DFT results

Within DFT (r2SCAN), In4AlAsP4 (R3m, rhombohedral) is found to have an electron band mass of 0.09 m₀.
Within AM05, B4As3P (P-43m, cubic) is found to have an electron band mass of 0.31 m₀.
ScGaIn2S6 (Pm, monoclinic) was studied in DFT (LDA), where its electron band mass equals 0.35 m₀.
RbLi2InBrCl5 (P1, triclinic) was studied in DFT-PBEsol, where its electron band mass equals 0.74 m₀.
BeCdSn2P4 (I-4, tetragonal) was studied in DFT (r2SCAN) (remark: doubtful), where its electron band mass equals 0.26 m₀.
Within DFT-PBEsol, TlSnGaF6 (P3, trigonal) is found to have an electron band mass of 0.72 m₀.
Within DFT (LDA), ZnSiO3 (C2/m, monoclinic) is found to have an electron band mass of 0.34 m₀.
Al5P2As3 (Imm2, orthorhombic) was studied in vdW-DF-C09 (remark: doubtful), where its electron band mass equals 0.33 m₀.
Within DFT-PBEsol, MgTiTeO6 (P312) is found to have an electron band mass of 0.59 m₀.
Within EV93, YNbO4 (P2/c) is found to have an electron band mass of 2.12 m₀.
Within DFT (r2SCAN), B7NAs6 (R3) is found to have an electron band mass of 0.30 m₀.
MgAgCl3 (R-3) was studied in DFT-PBEsol, where its electron band mass equals 0.32 m₀.
Within DFT-PBEsol, Mg2BeO3 (Cc, monoclinic) is found to have an electron band mass of 0.37 m₀.
LiAsSe2 (R3m) was studied in TASK, where its electron band mass equals 0.22 m₀.
Ca2SiO4 (Pbam, orthorhombic) was studied in AM05, where its electron band mass equals 0.51 m₀.
KNaAl2Po3Te (C2, monoclinic) was studied in DFT-PBEsol, where its electron band mass equals 0.27 m₀.
Ra3SrSe4 (Cmmm, orthorhombic) was studied in DFT-PBEsol (remark: doubtful), where its electron band mass equals 0.42 m₀.
CsYS2O8 (P-3m1, trigonal) was studied in DFT (r2SCAN), where its electron band mass equals 0.88 m₀.
La4Al3GaO12 (P-1, triclinic) was studied in r²SCAN+rVV10, where its electron band mass equals 0.75 m₀.
Within DFT (r2SCAN), Na2YSbS4 (P2/m, monoclinic) (remark: doubtful) is found to have an electron band mass of 0.40 m₀.
CuScSe2 (I-42d) was studied in DFT (LDA), where its electron band mass equals 0.95 m₀.
LiZn2AlSe4 (I-42m, tetragonal) was studied in DFT-PBEsol, where its electron band mass equals 0.16 m₀.
YScGeO5 (C2/c, monoclinic) was studied in r²SCAN+D3(BJ)-ATM, where its electron band mass equals 0.47 m₀.
Cu2MgSnSSe3 (Cm) was studied in hybrid DFT (HSE06), where its electron band mass equals 0.15 m₀.
LiScNiSn (F-43m, cubic) was studied in mBEEF, where its electron band mass equals 1.01 m₀.
Cs2RbInF4 (P2/m, monoclinic) was studied in WC, where its electron band mass equals 0.63 m₀.
Within TASK, LiBeP (R-3m, rhombohedral) is found to have an electron band mass of 0.31 m₀.
B3N2Sb (R32, rhombohedral) was studied in rev-vdW-DF2, where its electron band mass equals 0.90 m₀.
MgSn2S2Se (I4/mmm, tetragonal) was studied in MGGAC, where its electron band mass equals 0.35 m₀.
Tl2SrPb2Se4 (C2/m, monoclinic) was studied in DFT (r2SCAN), where its electron band mass equals 0.39 m₀.
La2CF2 (P-3m1, trigonal) was studied in DFT (r2SCAN), where its electron band mass equals 0.71 m₀.
Ba2As2O7 (Imma) was studied in EV93, where its electron band mass equals 0.34 m₀.